Compound, Space group, System, Method, Remark, Result, experiment
InGa5As4Sb2, P3m1, "neutral Ga vacancy (site 2 of 5), 36-atom cell, from the pure elements", DFT-HSE06, doubtful: it includes the strain energy of another functional's geometry, formation energy 2.59 eV, -
BaLi2GeO4 (100) surface, I-42m, 8.1 Å film, BEEF-vdW, doubtful: it includes the strain energy of another functional's geometry, surface energy 0.82 J m-2, -
InPd2Zr (110) surface, Fm-3m, 9.2 Å film, WC, -, density of states N(E) averaged over approximately EF ± 0.2 eV 0.724 states/eV per atom, -
Sc4C2SbTe (11-20) surface, P-6m2, 8.6 Å film, DFT-r2SCAN, -, mean NN distance 2.375 angstrom; vertical distance between the film's topmost and bottommost nuclei 8.819 angstrom; minimum atomic pair distance r_min 2.130 angstrom, -
SrRh2As2, I4/mmm, "Sn substituting for As, 1 in 10", HSE12s, -, density of states N(E) averaged over approximately EF ± 0.4 eV 0.400 states/eV per atom, -
ZnTe, P6422, -, evGW@r2SCAN, -, theoretical max. energy gap near EF 1.356 eV; theoretical occupied-unoccupied gap 1.356 eV, ZnTe (F-43m): band gap 2.3 eV (300 K)
Rb2AsP2, Fmmm, "neutral missing arsenic atom (v_As), 30-atom cell", DFT-HSE06, -, "avg. 1NN radial relaxation around the defect (+ outward, − inward) 0.229 angstrom; maximum host-atom displacement 0.255 angstrom", -
ordered HfS0.8Se1.2, P-1, "arsenic incorporated on the sulfur sublattice (As_S) (site 2 of 2), 1 in 8", PET-OMat-S+D3(BJ) (machine-learned potential), -, substitutional energy 2.65 eV, -